At the PET-OMAD-S+D3(BJ) (machine-learned potential) level, Cd2ZnSe3 (space group Imm2, #44) shows an isotropic shear modulus μ (Hill approximation) of 17.75 GPa, a Young's modulus E in the Hill approximation of 48.41 GPa, a polycrystalline Poisson's ratio ν (Hill average) of 0.363, a polycrystalline longitudinal sound velocity of 3.785 km s⁻¹, a transverse wave speed c_T in a polycrystalline solid of 1.753 km s⁻¹ and a Θ_D (elastic) of 200.3 K.
According to DFT (PBEsol), Ga3SbAs2 (space group P3m1) has an isotropic shear modulus μ (Hill approximation) of 35.49 GPa, a Young's modulus E in the Hill approximation of 89.22 GPa, an elastic tensor component C11 of 111.8 GPa, an elastic tensor component C12 of 39.45 GPa, an elastic tensor component C13 of 30.52 GPa and an elastic tensor component C33 of 126.6 GPa.